Crystal  Symmetry  Theory  Result
Ca2ZnNiRu  Cm  HISS  calculated band gap 0.0 eV
PdNi2Ga  P4/mmm  DFT-LDA  volume 12 Å³/atom